We ran PBEsol on ordered Ga0.5Al0.5BN2 (P3m1) (+0.75% biaxial strain in the (0001) plane) and found that its effective mass of electrons is 0.68 m₀.
We ran optB88-vdW on Na4Rh2HgSi (R3m) and found that its E_f is -0.1 eV atom⁻¹.